formula	symmetry	system	theory	remark	energy of substitution [eV]
ZrTe	P-6m2	Se substituting for Te, 1 in 18	r2SCAN	-	-0.7
nickel tin oxide (NiSnO₃)	No. 161	Fe at the Ni position, 1 in every 8 substituted	mBEEF	doubtful: it includes the strain energy of another functional's geometry	0.1
In₅AlN₅As	No. 156	Si at the Al position, 1 in every 4 substituted	HSE06	doubtful: it includes the strain energy of another functional's geometry	0.8
fergusonite LuNbO₄	No. 15	Cd at the Lu position, 1 in every 4 substituted	r2SCAN	-	9.1
rocksaline MgMoN₂	-	W at the Mo position, 1 in every 8 substituted	HSE06	doubtful: it includes the strain energy of another functional's geometry	-0.1
titanium indium nitride (Ti₃InN)	No. 221	Fe at the In position, 1 in every 8 substituted	PET-OMat-S (machine-learned potential)	-	0.1
lanthanum copper oxide (La₂Cu₂O₅)	No. 55	Au at the Cu position, 1 in every 8 substituted	r2SCAN	-	2.3
intermetallic Au₂CuIn	No. 119	Pb at the In position, 1 in every 9 substituted	BEEF-vdW	doubtful: it includes the strain energy of another functional's geometry	0.7
sodium lithium beryllium phosphide (NaLiBe₂P₂)	No. 164	Au at the Be position, 1 in every 8 substituted	vdW-DF3-opt2	doubtful: it includes the strain energy of another functional's geometry	1.4
manganese gallium germanide (MnGaGe)	No. 129	Sc at the Mn position, 1 in every 8 substituted	PBEsol	-	-0.3
TaSnS₂Se₂	No. 164	Sb at the S position, 1 in every 8 substituted	HSE06+D3(BJ)	doubtful: it includes the strain energy of another functional's geometry	2.4
Sc3FeSi3	C2/m	Ta substituting for Sc (10-fold site), 1 in 18	HSE06	-	0.6